Relaxed structures from a DFT study of interstitial H near the interface of SiO2 on Si(001)

They can include metastable forms and reference structures, such as a clean host or a free molecule. Learned potentials proposed many of the starting structures, and made any amorphous part.

A periodic cell (H7O86Si166, net moment 1 μB), relaxed in r2SCAN:
259
Lattice="12.1738 0 0 0 12.1738 0 -0.3008 0.1299 29.8115" pbc="T T T"
O 0.967 8.328 0.004
O 5.973 6.076 0.101
Si 9.363 11.248 0.123
O 3.813 1.393 0.216
Si 2.463 8.951 0.4
Si 2.263 0.926 0.54
O 10.417 10.082 0.484
Si 4.483 5.556 0.629
Si 11.73 7.676 0.631
Si 7.116 10.571 0.633
Si 5.293 1.928 0.694
Si 11.908 3.913 0.728
Si 7.462 6.624 0.665
Si 9.559 3.285 0.891
O 9.889 0.298 1.029
Si 2.325 10.985 1.683
Si 3.519 7.343 1.823
Si 6.115 0.087 1.925
Si 1.115 2.44 1.948
Si 7.204 8.593 1.933
Si 10.91 9.429 1.929
Si 8.415 4.971 2.032
Si 12.103 5.87 1.986
Si 4.821 3.743 2.067
Si 9.663 1.4 2.222
Si 4.174 11.568 3.147
Si 5.325 8.015 3.24
Si 0.516 10.423 3.164
Si 2.918 3.149 3.313
Si 1.765 6.648 3.259
Si 9.039 9.099 3.334
Si 7.803 0.698 3.436
Si 6.642 4.293 3.408
Si 10.246 5.562 3.387
Si 11.582 1.794 3.452
Si 1.124 8.558 4.545
Si 3.544 1.229 4.563
Si 5.99 6.186 4.644
Si 4.751 9.812 4.629
Si 10.875 3.689 4.698
Si 2.362 4.925 4.724
Si 8.441 10.971 4.672
Si -0.048 12.119 4.723
Si 7.202 2.492 4.789
Si 9.65 7.351 4.763
Si 1.777 0.621 6.02
Si 5.328 1.848 6.022
Si 4.198 5.54 6.041
Si 11.52 7.983 6.021
Si 2.926 9.169 5.974
Si 6.591 10.381 6.011
Si 10.26 11.57 6.047
Si 9.062 3.084 6.081
Si 0.519 4.318 6.052
Si 7.797 6.746 6.061
Si 5.981 0.035 7.379
Si 9.668 1.241 7.401
Si 1.139 2.465 7.374
Si 4.769 3.688 7.385
Si 8.426 4.915 7.417
Si 12.096 6.149 7.396
Si 3.56 7.367 7.379
Si 7.2 8.573 7.409
Si 10.877 9.77 7.42
Si 2.355 10.979 7.385
Si 7.818 0.651 8.732
Si 2.953 3.092 8.749
Si 11.49 1.873 8.75
Si 6.596 4.286 8.757
Si 10.267 5.536 8.756
Si 1.748 6.74 8.755
Si 5.378 7.959 8.766
Si 9.036 9.159 8.771
Si 0.524 10.412 8.764
Si 4.164 11.594 8.752
Si -0.078 0.071 10.127
Si 3.554 1.261 10.107
Si 7.226 2.471 10.11
Si 10.895 3.708 10.115
Si 2.361 4.911 10.121
Si 5.977 6.113 10.121
Si 9.631 7.324 10.136
Si 1.119 8.566 10.096
Si 4.777 9.788 10.119
Si 8.429 11.011 10.099
Si 1.734 0.69 11.502
Si 5.393 1.863 11.451
Si 9.055 3.114 11.463
Si 0.564 4.287 11.495
Si 4.171 5.513 11.52
Si 7.801 6.699 11.503
Si 11.472 7.944 11.468
Si 2.937 9.165 11.452
Si 6.6 10.419 11.466
Si 10.244 11.645 11.456
Si 5.993 0.069 12.841
Si 9.675 1.314 12.824
Si 4.796 3.655 12.847
Si -0.038 6.124 12.819
Si 3.527 7.367 12.845
Si 7.175 8.57 12.786
Si 10.83 9.792 12.77
Si 2.323 10.987 12.785
Si 1.174 2.5 12.933
Si 8.431 4.883 12.899
Si 8.98 9.22 14.126
Si 0.478 10.368 14.118
Si 4.131 11.586 14.148
Si 7.83 0.765 14.173
Si 11.461 1.927 14.239
Si 10.334 5.51 14.186
Si 5.364 8.004 14.183
Si 3.057 3.059 14.31
Si 6.579 4.239 14.28
Si 1.744 6.715 14.266
Si 9.72 7.41 15.405
Si 5.976 6.177 15.485
Si 1.057 8.572 15.543
Si 8.371 11.08 15.453
Si -0.113 12.193 15.463
Si 3.578 1.139 15.639
Si 10.921 3.753 15.645
Si 2.485 4.932 15.622
Si 4.758 9.812 15.561
Si 7.148 2.413 15.761
H 1.122 2.594 16.364
Si 7.95 6.61 16.667
Si 1.761 0.194 16.847
Si 6.432 10.957 16.792
Si 10.286 11.407 16.764
Si 8.897 3.582 16.893
Si 11.266 8.423 16.891
Si 2.807 9.41 16.855
Si 5.529 1.071 17.01
Si 0.773 4.032 16.958
Si 4.299 5.609 17.017
O 8.291 5.093 17.158
O 10.739 9.912 17.275
O 2.302 10.88 17.337
O 0.397 5.608 17.529
H 4.783 4.39 17.734
O 7.844 7.665 17.9
H 10.025 0.084 17.954
O 3.062 8.466 18.185
O 6.887 10.193 18.187
O 1.283 0.819 18.271
O 9.228 3.095 18.423
O 11.411 7.738 18.351
O 1.068 3.469 18.517
Si 4.139 7.331 18.657
Si 11.789 6.22 18.783
Si 7.024 8.707 18.82
O 10.409 5.419 19.032
O 5.534 8.107 18.962
Si 4.638 1.334 19.237
Si 1.611 2.111 19.18
O 3.233 2.164 19.346
Si 9.7 4.101 19.618
O 4.393 11.993 19.817
O 0.484 6.287 20.135
O 3.732 6.724 20.131
O 5.682 2.117 20.2
O 7.828 8.825 20.21
O 10.768 3.32 20.51
O 8.426 4.6 20.458
O 0.833 1.883 20.588
H 2.174 10.996 20.566
O 6.084 5.708 20.784
Si 3.502 11.365 21.046
O 8.048 1.491 21.112
H 2.422 7.945 21.093
O 10.618 0.807 21.215
Si 11.558 2.139 21.247
O 8.69 11.147 21.155
Si 4.716 6.337 21.383
Si 6.587 2.029 21.535
Si 7.283 4.916 21.527
Si 8.125 9.686 21.547
Si 0.557 6.895 21.623
Si 9.117 0.427 21.692
O 4.231 10.06 21.669
O 1.734 7.992 21.765
O 11.337 7.608 22.019
O 6.731 3.521 22.145
O 3.388 0.315 22.21
O 5.076 7.667 22.218
O 4.007 5.216 22.304
O 6.738 9.781 22.36
O 9.226 9.014 22.495
O 0.774 5.636 22.623
Si 5.243 9.227 22.599
O 5.893 1.067 22.652
O 11.771 2.631 22.774
O 7.783 5.848 22.758
Si 4.362 1.118 23.21
O 3.909 2.663 23.162
O 9.959 4.553 23.208
Si 10.422 8.209 23.191
O 9.004 0.522 23.308
Si 3.877 4.212 23.567
Si 10.992 3.508 23.882
Si 8.958 5.649 23.854
O 9.763 7.025 24.092
Si 1.078 5.291 24.161
O 11.311 9.128 24.196
O 4.967 9.411 24.196
O 2.454 4.475 24.275
O 11.291 0.236 24.465
Si 9.843 0.936 24.615
O 4.261 0.445 24.689
O 5.042 4.499 24.666
O 10.088 2.523 24.79
O -0.099 4.335 24.754
O 1.167 6.659 25.005
O 1.703 11.995 24.953
O 4.798 7.037 25.14
O 8.383 5.121 25.262
Si 5.429 8.492 25.452
O 7.057 8.48 25.598
Si 0.224 12.147 25.597
Si 11.186 9.361 25.803
Si 3.091 12.272 25.754
O 9.072 0.445 25.924
Si 4.941 5.598 25.851
O 9.591 9.417 26.062
O -0.235 10.731 26.279
Si 1.122 7.363 26.455
O 2.26 8.515 26.499
O 0.315 1.301 26.566
O 11.863 8.116 26.611
Si 8.08 9.254 26.598
O 2.912 1.387 26.731
Si 7.746 5.061 26.736
O 3.308 10.999 26.725
O 3.672 5.223 26.76
O 6.271 5.718 26.752
O 7.46 10.738 26.812
O 4.818 8.966 26.882
O 7.468 3.533 27.173
Si 3.321 9.473 27.248
Si 8.273 12.083 27.193
Si 1.556 1.916 27.453
O 1.742 3.537 27.62
O 1.38 6.196 27.572
O 7.257 1.017 27.771
Si 2.47 4.996 27.802
O 8.725 5.858 27.763
O 8.186 8.463 28.004
Si 7.281 2.506 28.397
O 9.319 11.721 28.372
Si 8.739 7.145 28.78
O 3.017 9.382 28.841
O 1.27 1.202 28.884
H -0.164 4.287 29.133
O 5.888 2.617 29.236
H 6.033 10.486 29.198
O 8.554 2.787 29.35
O 3.152 5.16 29.269
O 10.268 7.413 29.323

A periodic cell (H7O86Si166, charge -1), relaxed in r2SCAN:
259
Lattice="12.1738 0 0 0 12.1738 0 -0.3008 0.1299 29.8115" pbc="T T T"
O 0.965 8.328 0
O 5.972 6.071 0.102
Si 9.354 11.25 0.12
O 3.809 1.392 0.21
Si 2.46 8.95 0.408
Si 2.26 0.924 0.545
O 10.414 10.089 0.48
Si 4.483 5.553 0.641
Si 11.726 7.678 0.635
Si 7.11 10.568 0.635
Si 5.287 1.925 0.7
Si 11.906 3.91 0.733
Si 7.459 6.616 0.676
Si 9.558 3.285 0.896
O 9.876 0.306 1.017
Si 2.32 10.983 1.685
Si 3.515 7.34 1.826
Si 6.11 0.084 1.928
Si 7.201 8.589 1.935
Si 10.905 9.433 1.927
Si 1.112 2.435 1.951
Si 8.41 4.965 2.039
Si 12.098 5.869 1.985
Si 4.818 3.738 2.074
Si 9.658 1.397 2.224
Si 5.321 8.011 3.245
Si 0.509 10.421 3.167
Si 4.169 11.564 3.152
Si 2.914 3.144 3.319
Si 1.76 6.644 3.263
Si 9.037 9.095 3.335
Si 7.8 0.693 3.439
Si 6.638 4.286 3.416
Si 10.243 5.557 3.39
Si 11.577 1.787 3.454
Si 1.116 8.553 4.546
Si 3.538 1.225 4.568
Si 5.985 6.181 4.648
Si 4.745 9.807 4.633
Si 10.87 3.683 4.701
Si 2.357 4.921 4.728
Si 8.437 10.965 4.674
Si 12.119 12.114 4.728
Si 7.197 2.485 4.796
Si 9.645 7.345 4.765
Si 1.772 0.616 6.024
Si 5.323 1.84 6.029
Si 4.193 5.533 6.046
Si 11.514 7.975 6.025
Si 2.92 9.162 5.976
Si 6.588 10.372 6.015
Si 9.056 3.077 6.087
Si 0.513 4.312 6.055
Si 7.792 6.738 6.065
Si 10.255 11.562 6.055
Si 9.663 1.235 7.408
Si 1.134 2.462 7.378
Si 4.764 3.682 7.392
Si 8.418 4.908 7.423
Si 12.09 6.141 7.402
Si 3.551 7.36 7.382
Si 7.193 8.562 7.413
Si 10.871 9.759 7.425
Si 2.348 10.972 7.386
Si 5.979 12.199 7.383
Si 7.813 0.645 8.742
Si 11.486 1.867 8.756
Si 2.944 3.087 8.753
Si 6.587 4.279 8.769
Si 10.258 5.527 8.761
Si 1.742 6.732 8.76
Si 5.37 7.947 8.768
Si 9.031 9.144 8.775
Si 0.522 10.401 8.765
Si 4.164 11.58 8.751
Si -0.078 0.062 10.125
Si 3.55 1.249 10.097
Si 7.224 2.466 10.125
Si 10.89 3.703 10.123
Si 2.352 4.905 10.13
Si 5.961 6.104 10.136
Si 9.625 7.311 10.146
Si 1.111 8.557 10.103
Si 4.77 9.773 10.122
Si 8.424 10.998 10.101
Si 1.738 0.68 11.495
Si 5.377 1.855 11.453
Si 9.05 3.114 11.482
Si 0.551 4.286 11.502
Si 4.153 5.502 11.538
Si 7.788 6.689 11.506
Si 11.473 7.922 11.469
Si 2.939 9.14 11.456
Si 6.596 10.404 11.465
Si 10.247 11.633 11.451
Si 5.982 0.059 12.833
Si 9.66 1.292 12.825
Si -0.044 6.107 12.845
Si 7.171 8.56 12.795
Si 10.823 9.774 12.761
Si 2.321 10.969 12.771
Si 1.171 2.498 12.92
Si 4.796 3.641 12.868
Si 8.405 4.886 12.919
Si 3.519 7.355 12.882
Si 8.975 9.234 14.112
Si 0.492 10.315 14.092
Si 4.131 11.554 14.138
Si 7.802 0.778 14.166
Si 11.485 1.869 14.196
Si 10.296 5.564 14.167
Si 5.37 7.977 14.188
Si 3.039 3.016 14.301
Si 6.565 4.226 14.295
Si 1.732 6.688 14.286
H 0.352 4.253 14.583
Si 9.697 7.448 15.422
Si 8.36 11.095 15.425
Si -0.108 12.141 15.411
Si 11.133 3.788 15.517
Si 5.99 6.165 15.515
Si 3.594 1.107 15.633
Si 2.487 4.879 15.631
Si 1.052 8.554 15.575
Si 4.766 9.79 15.566
Si 7.182 2.42 15.777
Si 7.967 6.585 16.66
Si 10.271 11.449 16.718
Si 1.763 0.13 16.801
Si 9.037 3.569 16.827
Si 2.818 9.383 16.846
Si 6.447 10.929 16.779
Si 11.237 8.478 16.886
Si 5.55 1.049 16.993
Si 0.728 4.308 17.031
Si 4.31 5.583 17.028
O 8.396 5.076 17.111
O 10.707 9.968 17.27
O 2.311 10.855 17.357
O 0.427 5.806 17.627
H 4.828 4.392 17.772
H 10.028 0.17 17.881
O 7.844 7.59 17.948
O 1.23 0.844 18.169
O 3.067 8.453 18.191
O 6.919 10.152 18.167
O 9.34 3.123 18.396
O 1.114 3.449 18.382
O 11.334 7.862 18.399
Si 4.146 7.317 18.657
Si 7.036 8.672 18.82
Si 11.742 6.379 18.86
O 5.533 8.105 18.99
Si 1.606 2.097 19.103
O 10.42 5.494 19.078
Si 4.645 1.314 19.204
O 3.217 2.119 19.299
Si 9.716 4.141 19.597
O 4.407 11.983 19.824
O 3.725 6.728 20.143
O 5.647 2.123 20.198
O 0.482 6.411 20.179
O 7.835 8.815 20.219
O 8.414 4.595 20.425
O 0.81 1.918 20.508
O 10.783 3.394 20.529
H 2.167 11.019 20.555
O 6.086 5.715 20.786
Si 3.497 11.374 21.042
O 8.021 1.473 21.088
O 8.719 11.141 21.146
O 10.605 0.849 21.174
Si 11.554 2.173 21.213
H 2.423 8.036 21.169
Si 4.719 6.349 21.381
Si 6.569 2.029 21.517
Si 7.288 4.914 21.508
Si 8.12 9.694 21.542
Si 9.117 0.435 21.665
Si 0.565 6.961 21.684
O 4.196 10.062 21.686
O 1.759 8.034 21.866
O 6.736 3.519 22.13
O 11.338 7.666 22.064
O 3.375 0.33 22.203
O 5.09 7.678 22.219
O 4.019 5.228 22.312
O 6.72 9.825 22.332
O 9.189 9.024 22.534
O 5.882 1.077 22.649
O 0.765 5.669 22.643
Si 5.239 9.242 22.594
O 7.801 5.838 22.744
O 11.789 2.628 22.753
Si 4.351 1.127 23.206
O 3.9 2.673 23.17
O 9.977 4.556 23.212
Si 10.395 8.233 23.229
O 9.017 0.532 23.283
Si 3.882 4.224 23.571
Si 11.008 3.499 23.868
Si 8.962 5.642 23.853
O 9.754 7.025 24.108
Si 1.077 5.3 24.175
O 11.283 9.151 24.236
O 4.978 9.42 24.195
O 2.461 4.499 24.278
O 11.289 0.223 24.47
Si 9.843 0.93 24.602
O 4.249 0.447 24.683
O 5.044 4.503 24.675
O 10.101 2.515 24.774
O -0.084 4.318 24.751
O 1.145 6.662 25.029
O 1.695 11.987 24.963
O 4.795 7.044 25.136
O 8.375 5.111 25.256
Si 5.429 8.497 25.451
O 7.057 8.484 25.605
Si 0.219 12.15 25.61
Si 11.176 9.373 25.844
Si 3.087 12.272 25.756
O 9.057 0.44 25.904
Si 4.939 5.607 25.854
O 9.583 9.422 26.109
O -0.243 10.744 26.312
Si 1.118 7.37 26.477
O 2.257 8.52 26.502
O 0.312 1.313 26.565
O 11.862 8.127 26.64
Si 8.064 9.259 26.622
O 2.908 1.391 26.728
Si 7.744 5.071 26.735
O 6.272 5.735 26.749
O 3.311 11.002 26.727
O 3.669 5.237 26.762
O 7.445 10.746 26.814
O 4.815 8.967 26.881
O 7.458 3.547 27.18
Si 8.265 12.09 27.187
Si 3.321 9.476 27.255
Si 1.555 1.921 27.457
O 1.745 3.542 27.616
O 1.382 6.203 27.59
O 8.726 5.875 27.75
O 7.255 1.032 27.757
Si 2.473 4.999 27.811
O 8.155 8.467 28.026
Si 7.277 2.514 28.402
O 9.311 11.726 28.365
Si 8.731 7.147 28.792
O 3.015 9.383 28.844
O 1.268 1.203 28.883
H -0.17 4.28 29.134
O 5.883 2.615 29.238
H 6.028 10.485 29.199
O 8.554 2.791 29.347
O 3.158 5.152 29.273
O 10.262 7.423 29.318

A periodic cell (H7O86Si166, charge -1), relaxed in r2SCAN:
259
Lattice="12.1738 0 0 0 12.1738 0 -0.3008 0.1299 29.8115" pbc="T T T"
O 5.985 6.053 0.1
Si 9.361 11.241 0.103
O 3.817 1.379 0.202
Si 2.47 8.948 0.406
Si 2.267 0.915 0.534
O 10.417 10.074 0.459
Si 4.498 5.537 0.642
Si 11.739 7.669 0.625
Si 7.118 10.553 0.617
Si 5.296 1.912 0.688
Si 11.91 3.895 0.722
Si 7.471 6.597 0.674
Si 9.565 3.267 0.889
O 9.885 0.285 1.017
Si 2.323 10.975 1.679
Si 3.523 7.327 1.815
Si 6.116 0.067 1.912
Si 1.117 2.421 1.941
Si 7.207 8.575 1.921
Si 10.909 9.422 1.909
Si 8.417 4.944 2.033
Si 12.106 5.856 1.971
Si 4.827 3.719 2.068
Si 9.664 1.381 2.217
Si 4.175 11.548 3.138
Si 1.767 6.627 3.248
Si 5.328 7.995 3.23
Si 0.511 10.408 3.153
Si 2.919 3.126 3.307
Si 9.042 9.08 3.318
Si 7.803 0.674 3.425
Si 11.584 1.77 3.443
Si 6.646 4.264 3.408
Si 10.252 5.54 3.377
Si 1.118 8.536 4.527
Si 3.54 1.204 4.553
Si 5.989 6.161 4.63
Si 4.748 9.787 4.617
Si 10.875 3.664 4.685
Si 2.359 4.903 4.712
Si 9.648 7.328 4.747
Si 8.438 10.945 4.659
Si 12.12 12.095 4.716
Si 7.199 2.46 4.785
Si 1.774 0.593 6.01
Si 5.322 1.814 6.014
Si 0.517 4.29 6.039
Si 4.195 5.514 6.025
Si 7.795 6.715 6.044
Si 11.517 7.953 6.006
Si 2.921 9.141 5.958
Si 6.589 10.349 5.998
Si 10.255 11.539 6.038
Si 9.061 3.054 6.068
Si 9.66 1.211 7.387
Si 1.134 2.437 7.361
Si 4.762 3.659 7.366
Si 8.417 4.883 7.4
Si 12.09 6.118 7.381
Si 3.551 7.337 7.361
Si 7.192 8.535 7.392
Si 10.87 9.734 7.406
Si 2.35 10.948 7.37
Si 5.97 12.169 7.368
Si 7.807 0.617 8.713
Si 11.483 1.84 8.734
Si 2.947 3.062 8.731
Si 6.582 4.254 8.739
Si 10.257 5.501 8.735
Si 1.742 6.703 8.737
Si 5.368 7.924 8.746
Si 0.523 10.371 8.743
Si 4.159 11.548 8.746
Si 9.03 9.113 8.751
Si 3.557 1.23 10.083
Si 7.207 2.435 10.09
Si 10.878 3.674 10.098
Si 2.354 4.875 10.108
Si 5.952 6.077 10.102
Si 9.618 7.277 10.126
Si 1.116 8.526 10.081
Si 4.765 9.736 10.117
Si 8.411 10.965 10.066
Si -0.085 12.204 10.099
Si 9.025 3.088 11.438
Si 11.474 7.89 11.438
Si 6.597 10.378 11.447
Si 10.234 11.583 11.41
Si 1.738 0.64 11.461
Si 5.381 1.835 11.45
Si 0.548 4.248 11.47
Si 4.152 5.472 11.512
Si 7.768 6.669 11.474
Si 2.934 9.087 11.453
Si 10.82 9.733 12.732
Si 2.338 10.943 12.741
Si 9.633 1.25 12.753
Si -0.043 6.077 12.812
Si 7.148 8.529 12.774
Si 5.992 12.205 12.822
Si 1.163 2.445 12.887
Si 4.78 3.627 12.855
Si 8.347 4.846 12.873
Si 3.514 7.292 12.884
Si 0.501 10.296 14.036
Si 11.433 1.818 14.137
Si 10.261 5.507 14.077
Si 8.977 9.166 14.079
Si 4.14 11.53 14.122
Si 7.825 0.74 14.16
Si 5.365 7.936 14.186
Si 3.02 2.994 14.289
Si 6.51 4.276 14.319
Si 1.733 6.592 14.307
Si 10.723 3.65 15.429
Si 9.689 7.366 15.393
Si 8.393 11.036 15.403
Si -0.133 12.093 15.384
Si 1.116 8.54 15.495
Si 4.778 9.771 15.547
Si 3.58 1.081 15.604
Si 5.864 6.175 15.602
Si 7.101 2.394 15.742
Si 2.563 4.803 15.703
H 11.91 3.971 16.246
Si 7.891 6.61 16.629
Si 6.474 10.911 16.741
Si 10.303 11.3 16.729
Si 1.734 0.136 16.758
Si 11.325 8.349 16.755
Si 2.835 9.399 16.839
Si 8.832 3.571 16.855
Si 5.537 1.002 16.971
O 8.289 5.093 17.126
O 10.76 9.804 17.247
O 2.281 10.867 17.335
Si 4.263 5.459 17.384
H 5.327 4.45 17.709
Si 1.726 4.217 17.843
O 7.829 7.635 17.911
H 10.072 12.157 17.921
O 1.146 0.926 18.06
O 0.375 5.094 18.078
O 11.63 7.581 18.149
O 6.997 10.209 18.146
O 3.102 8.486 18.179
O 9.302 3.158 18.374
O 3.064 4.84 18.528
Si 4.216 7.41 18.735
Si 7.087 8.735 18.822
Si 11.749 6.186 18.924
Si 1.661 2.156 18.992
O 10.256 5.618 19.148
O 5.57 8.261 19.064
Si 4.712 1.209 19.216
O 3.233 1.874 19.319
Si 9.631 4.195 19.586
O 4.578 11.882 19.878
O 5.686 2.094 20.171
O 7.927 8.86 20.203
O 0.415 6.42 20.262
O 3.739 6.973 20.269
O 0.776 2.055 20.371
O 8.302 4.551 20.405
O 10.739 3.473 20.487
H 2.249 11.029 20.495
O 6.037 5.764 20.802
O 10.619 0.919 21.134
O 8.048 1.549 21.127
Si 11.549 2.259 21.144
O 8.739 11.202 21.095
Si 3.56 11.353 21.052
H 2.426 8.007 21.237
Si 6.567 2.053 21.521
Si 7.221 4.933 21.511
Si 4.711 6.434 21.451
Si 8.149 9.759 21.526
Si 9.143 0.482 21.645
Si 0.533 7.005 21.742
O 4.174 10.042 21.777
O 1.715 8.09 21.887
O 6.654 3.548 22.138
O 11.303 7.703 22.111
O 3.4 0.345 22.176
O 3.986 5.293 22.344
O 5.178 7.694 22.348
O 6.732 9.892 22.286
O 9.197 9.127 22.568
Si 5.285 9.275 22.645
O 5.891 1.094 22.652
O 11.801 2.703 22.687
O 0.753 5.713 22.696
O 7.786 5.844 22.73
Si 4.355 1.15 23.193
O 3.903 2.698 23.155
O 9.991 4.615 23.208
O 9.054 0.506 23.265
Si 10.367 8.285 23.266
Si 3.874 4.247 23.572
Si 11.014 3.532 23.834
Si 8.944 5.672 23.845
O 9.687 7.079 24.121
Si 1.077 5.306 24.21
O 2.454 4.492 24.297
O 11.282 9.167 24.279
O 5.068 9.479 24.251
O 11.318 0.239 24.464
Si 9.866 0.935 24.579
O 4.252 0.473 24.673
O 10.102 2.526 24.711
O 5.037 4.53 24.676
O -0.089 4.315 24.761
O 1.71 11.992 24.972
O 1.153 6.654 25.085
O 8.361 5.115 25.241
O 4.801 7.078 25.161
Si 5.467 8.514 25.489
Si 0.235 12.166 25.614
O 7.093 8.462 25.653
Si 3.105 12.284 25.755
O 9.083 0.455 25.89
Si 4.936 5.631 25.858
Si 11.197 9.393 25.886
O 9.609 9.428 26.169
O -0.23 10.773 26.336
Si 1.141 7.384 26.518
O 2.291 8.525 26.52
O 0.324 1.336 26.558
O 2.922 1.399 26.733
Si 7.742 5.085 26.725
O 11.894 8.155 26.683
Si 8.085 9.266 26.658
O 3.341 11.012 26.723
O 3.664 5.262 26.765
O 6.267 5.74 26.756
O 7.462 10.756 26.807
O 4.849 8.983 26.919
O 7.471 3.563 27.183
Si 8.284 12.103 27.168
Si 3.349 9.492 27.267
Si 1.567 1.933 27.453
O 1.751 3.554 27.615
O 1.397 6.223 27.641
O 7.266 1.041 27.729
O 8.73 5.902 27.725
Si 2.481 5.007 27.822
O 8.162 8.495 28.076
Si 7.286 2.516 28.39
O 9.321 11.741 28.355
Si 8.741 7.149 28.794
O 1.274 1.207 28.875
O 3.029 9.406 28.854
H -0.168 4.259 29.123
O 5.893 2.607 29.23
H 6.033 10.472 29.183
O 8.563 2.774 29.341
O 3.177 5.125 29.281
O 10.277 7.408 29.312
O 0.676 8.453 29.807
